[r2SCAN] Sr2IrSbO6 [P21/c], (10-1) surface: E_surf = 1.12 J/m2
[r2SCAN] rhombohedral Al4Nd3O12Y [R-3c, no. 167], (10-10) surface: E_surf = 1.73 J/m2
[r2SCAN+rVV10] orthorhombic Mg3SSe2 [Cmc21, no. 36], (010) surface: E_surf = 0.63 J/m2
[r2SCAN+rVV10] Os2TiSn [Fm-3m], (311) surface: E_surf = 2.93 J/m2
[PBEsol] tetragonal Al2LiTa [P4/mmm, no. 123], (001) surface: E_surf = 1.00 J/m2
[r2SCAN+rVV10] BaHgO2 [P63/mcm], (10-10) surface: E_surf = 0.54 J/m2
[r2SCAN] orthorhombic AgNa2Sb [Cmcm, no. 63], (110) surface: E_surf = 0.37 J/m2
[r2SCAN] trigonal CsLa2RuTe2 [P-3m1, no. 164], (11-22) surface (remark: perhaps lowered by a distortion): E_surf = 0.09 J/m2
[r2SCAN+rVV10] trigonal AgAlP2S6 [P-31c, no. 163], (0001) surface: E_surf = 0.14 J/m2
[r2SCAN] monoclinic BaS2Sn [P21/c, no. 14], (210) surface: E_surf = 0.38 J/m2
[r2SCAN] NaCl-type americium monotelluride, (100) surface: E_surf = 0.42 J/m2
[r2SCAN] tetragonal C2OTi6 [P42/mnm, no. 136], (210) surface: E_surf = 2.41 J/m2